Task: estimate the GGA-PBEsol result for GeSn3 (C2/m) (at 2 GPa).
Answer: volume 30.5 A^3/atom

Task: estimate the GGA-PBEsol result for Al2GaInP4 (P3m1, #156) (20% unlike-species pairs, P3m1 ordering).
Answer: volume 21.5 A^3/atom